Simulation summary

ordered W₀.₅Mo₁.₅N (space group P4̄m2, tetragonal), ordered, space group P4̄m2, 50% unlike pairs; rSCAN (remark: doubtful: it includes the strain energy of another functional's geometry); energy relative to the Pmm2 order: -0.780 meV/atom
ordered In₀.₅Ga₀.₅As₀.₅Sb₀.₅ (space group Pm, monoclinic); LDA (remark: doubtful: it includes the strain energy of another functional's geometry); energy relative to the Pmm2 order: 3.702 meV/atom